| Formula | Space group | Functional | Result |
|---|---|---|---|
| Th2TlLi3Te6 | C2/m | r2SCAN+rVV10 | volume per atom 31.3 Å^3/atom |
| Ti4C3 | C2/m | r2SCAN | elastic modulus c46 -10.9 GPa |
| C12H24MnN10O8 | P-1 | r2SCAN+rVV10 | spin splitting between the valence band edges 1.54 eV; conduction band edge splitting ΔEc between spin channels 0.05 eV |
| Na2MnGa2O6 | C2/m | r2SCAN+U | mean Bader effective charge QB of Na 0.88 e; mean Bader effective charge QB of Mn 1.99 e; mean Bader effective charge QB of Ga 1.96 e; mean Bader effective charge QB of O -1.28 e |
| GaIn2Pd4Ca | R-3m | r2SCAN | reflectance at 450 nm 42 %; reflectance at 550 nm 48 %; reflectance at 633 nm 66 %; reflectance at 650 nm 69 % |
| ScCdBaF7 | Cmcm | r2SCAN | mean Bader effective charge QB of Ba 1.76 e; mean Bader effective charge QB of Cd 1.54 e; mean Bader effective charge QB of Sc 2.23 e; mean Bader effective charge QB of F -0.79 e |
| CuNi4Mg5 | P4/mmm | r2SCAN | density of states at the Fermi energy 0.36 per eV per atom |
| Al3IrNb2 | P6_3/mmc | r2SCAN | minimum Ir–Al interatomic distance 2.51 Å; Nb–Nb nearest-neighbor distance 2.83 Å |